Calculated properties

crystal; space group; system; functional; remark; result
Sc4Pt2PdAg; R-3m, no. 166; neutral Pt-on-Sc antisite (14-fold site), 32-atom host supercell, chemical potentials taken from the elemental phases; HSE06; doubtful: it includes the strain energy of another functional's geometry; energy of formation 0.2 eV
Y3PtGa3Sn2; P31m, no. 157; neutral C at an interstitial site, 27 atoms per supercell; MS-PBEl; -; density of electronic states g(E) within roughly 0.4 eV on either side of the Fermi level 0.407 states/eV per atom